## Ia-3 Sc2O3(100) on I-42m Zr3GeO8(001)
r2SCAN+rVV10 results
work of separation: 1.79 J/m²
shortest distance across: 2.11 Å
interface dipole: -0.232 eV

## orthorhombic RuAs$_{2}$(010) covered by cubic ZnS(110), fit 3
r2SCAN+rVV10 results
work of separation: 0.452 J/m²
shortest distance across: 2.27 Å
interface dipole: -0.121 eV

## tetragonal Cu$_{2}$HgSiTe$_{4}$(001) covered by orthorhombic PtGeSe(010)
r2SCAN+rVV10 results
work of separation: 0.843 J/m²
shortest distance across: 2.37 Å
interface dipole: 0.984 eV

## ferroelectric orthorhombic HfO$_{2}$(210) covered by tetragonal TiAl$_{3}$(112)
r2SCAN+rVV10 results
remark: this method failed a lab check: work of separation
work of separation: 1.67 J/m²

## cubic InP(110) covered by orthorhombic Ba$_{2}$PdF$_{6}$(100), fit 2
r2SCAN+rVV10 results
work of separation: 0.880 J/m²
shortest distance across: 2.20 Å
interface dipole: -0.991 eV

## orthorhombic SrCaSi(001) covered by body-centered cubic Na(100), fit 3
r2SCAN+rVV10 results
remark: this method failed a lab check: work of separation
work of separation: 0.625 J/m²

## Fm-3m KI(100) on R-3c AlF3(01-12)
r2SCAN+rVV10 results
work of separation: 0.473 J/m²
shortest distance across: 2.40 Å
interface dipole: -2.30 eV

## monoclinic HgCdO$_{2}$(100) covered by Mn5Si3-type Y$_{5}$Si$_{3}$(10$\bar{1}$0)
r2SCAN+rVV10 results
remark: this method failed a lab check: work of separation
work of separation: 4.29 J/m²

## RuAl(110) on MgO(001) (rock salt structure)
r2SCAN+rVV10 results
remark: this method failed a lab check: a work of adhesion's change between two substrates
work of separation: 0.900 J/m²
work of adhesion (at most twice the metal's surface energy): 0.899 J/m²
contact angle: 132 degrees

## Pnnm FeP2(010) on P3221 SiO2(01-11), fit 3
r2SCAN+rVV10 results
work of separation: 0.737 J/m²
shortest distance across: 1.61 Å
interface dipole: -0.244 eV

## R-3m NaInSe2(10-14) on Fm-3m CaS(100)
r2SCAN+rVV10 results
work of separation: 0.911 J/m²
shortest distance across: 2.79 Å
interface dipole: 0.830 eV

## Pm-3m YMg(100) on P-4m2 InGaP2(100) [zincblende (110)]
r2SCAN+rVV10 results
remark: this method failed a lab check: work of separation
work of separation: 2.76 J/m²

## TeO$_{2}$(101) covered by Cu(111)
r2SCAN+rVV10 results
remark: this method failed a lab check: a work of adhesion's change between two substrates
work of separation: 0.780 J/m²
work of adhesion (at most twice the metal's surface energy): 0.780 J/m²
contact angle: 125 degrees

## cubic BeSe(100) covered by tetragonal Zr$_{3}$GeO$_{8}$(001)
r2SCAN+rVV10 results
work of separation: 2.13 J/m²
shortest distance across: 1.62 Å
interface dipole: -0.882 eV

## hexagonal BaAgP(10$\bar{1}$2) covered by C49 ZrSi$_{2}$(001)
r2SCAN+rVV10 results
remark: this method failed a lab check: work of separation
work of separation: 1.36 J/m²

## ZnO(11$\bar{2}$0) covered by Sb(0001)
r2SCAN+rVV10 results
remark: this method failed a lab check: a work of adhesion's change between two substrates
work of separation: 0.580 J/m²
work of adhesion (at most twice the metal's surface energy): 0.580 J/m²
contact angle: 21.8 degrees